Compound, Functional, Remark, Result
"GaSb:Be ([Be] = 10^20.7 cm⁻³, growth temperature 700 °C, anion share 1)", HSE (33% exact exchange) with Kumagai-Oba correction, -, acceptor level above the valence band maximum 0.0107 eV
"CuI:Zn ([Zn] = 10^18.5 cm⁻³, growth temperature 350 °C, anion share 0.6)", HSE (33% exact exchange) with PBEsol spin-orbit shift, -, acceptor level above the valence band maximum 0.150 eV
"GaN:Mg ([Mg] = 10^19 cm⁻³, growth temperature 1200 °C, anion share 1)", VASP (PBEsol with hybrid band edges), -, acceptor level above the valence band maximum 0.529 eV
"CuScO2, doped with 10^16.6 cm⁻³ Mg, grown at 880 °C with anion share 1 and copper share 1 and 10^−1 bar of hydrogen, annealed at 700 °C", our DFT code (r²SCAN), "hydrogen from H2 or its compound with the anion, whichever gives it the lower chemical potential", acceptor level above the valence band maximum 0.256 eV
"(Zn, Ag)-codoped CuGaSe2 (10^16 and 10^20.7 cm⁻³, respectively) annealed at 400 °C following growth at 950 °C with anion share 1, copper share 1 and a hydrogen partial pressure of 10^0 bar", our DFT code (r²SCAN), -, acceptor level above the valence band maximum 0.0408 eV
"Cu2O grown in a hydrogen ambient (10^−2 bar, 1100 °C, anion share 1) with N at a doping level of 10^18 cm⁻³ and given a post-growth anneal at 400 °C", VASP (PBEsol), "hydrogen from H2 or its compound with the anion, whichever gives it the lower chemical potential", acceptor level above the valence band maximum 0.145 eV; chemical potential excess over saturation 0.376 eV
"GeO2 grown in a hydrogen ambient (10^0 bar, 1150 °C, anion share 1) with Ga at a doping level of 10^15 cm⁻³ and given a post-growth anneal at 1025 °C", VASP (PBEsol with hybrid band edges), "hydrogen from H2 or its compound with the anion, whichever gives it the lower chemical potential", acceptor level above the valence band maximum 0.178 eV
silicon containing 10^19.15 boron atoms per cm³ and grown at 1200 °C, "HSE (25% exact exchange in Si, 33% in Ge)", -, acceptor level above the valence band maximum 0.0283 eV
"SnS–SnSe mixed crystal with 50% SnSe and Tl impurities at a density of 10^19.04 cm⁻³ (growth conditions: 300 °C, anion share 1)", HSE (33% exact exchange), -, acceptor level above the valence band maximum 0.00231 eV
"WSe2:Nb ([Nb] = 10^20.7 cm⁻³, growth temperature 1100 °C, anion share 0.55)", HSE06 with charged-cell correction, -, acceptor level above the valence band maximum 0.139 eV
"SnO2, doped with 10^17 cm⁻³ Al, grown at 900 °C with anion share 1", VASP (PBEsol with hybrid band edges), -, acceptor level above the valence band maximum 1.02 eV
sample of GaSb grown at 400 °C (anion share 0) with 10^19.3 Cd and 10^18.3 Se dopant atoms per cubic centimeter, HSE (33% exact exchange) with PBEsol spin-orbit shift, -, acceptor level above the valence band maximum 0.0128 eV
"InSe:Cd ([Cd] = 10^17.7 cm⁻³, growth temperature 650 °C, anion share 0.78)", HSE06 defect energies with PBEsol spin-orbit shift, -, acceptor level above the valence band maximum 0.137 eV
"SnSe:Na ([Na] = 10^19.5 cm⁻³, growth temperature 500 °C, anion share 1)", HSE (33% exact exchange), -, acceptor level above the valence band maximum 0.00300 eV
"CuGaO2, doped with 10^19.7 cm⁻³ Mg, grown at 650 °C with anion share 0.6 and copper share 1", VASP (PBEsol with hybrid band edges), -, acceptor level above the valence band maximum 0.452 eV
"ZnO grown in a hydrogen ambient (10^0 bar, 1300 °C, anion share 0.8) with Li at a doping level of 10^18 cm⁻³ and given a post-growth anneal at 1000 °C", VASP (PBEsol with hybrid band edges), "hydrogen from H2 or its compound with the anion, whichever gives it the lower chemical potential", acceptor level above the valence band maximum 0.400 eV